Q: What does GGA-PBEsol give for tetragonal Rb₂MgCl₂Br₂ (space group I4/mmm, No. 139)?
A: The electron band mass is 0.36 m_0.

Task: estimate the LDA result for K2NiF4-type calcium orthogermanate (space group I4/mmm, No. 139) (-0.75% biaxial strain in the (001) plane).
Answer: electron band mass 0.46 m_0

Task: estimate the r²SCAN result for monoclinic RuAsS (space group P2₁, No. 4).
Answer: electron band mass 1.84 m_0

Task: estimate the r²SCAN result for rhombohedral InGa₆N₇ (space group R3m, No. 160).
Answer: electron band mass 0.15 m_0

Q: What does GGA-PBEsol give for CsScS2 (space group P63/mmc) (at 1 GPa)?
A: The electron band mass is 0.51 m_0.

Task: estimate the optPBE-vdW result for monoclinic C₄Cl₆Ge₂O₄Ru (space group P2₁/c, No. 14) (at 4 GPa).
Answer: electron band mass 6.06 m_0

Task: estimate the r²SCAN result for pyrochlore bismuth stannate (space group Fd3̄m, No. 227) (-1% biaxial strain in the (110) plane).
Answer: electron band mass 0.39 m_0

Q: What does mBJ give for Be2Zn2STe3 (space group Pmm2) (at 2 GPa)?
A: The electron band mass is 0.46 m_0.